- Zn4(O2)(SeO4)3 [I-4, tetragonal]: HSE net spin moment 0.00 μB per atom
- Cu4NiGa3Te8 [P2, monoclinic]: r²SCAN net spin moment 0.00 μB per atom
- BaCd4Al12S21 [Fmm2, orthorhombic]: r2SCAN+rVV10 net spin moment 0.00 μB per atom
- BaFeN2 [Cmce, orthorhombic]: r²SCAN net spin moment 0.00 μB per atom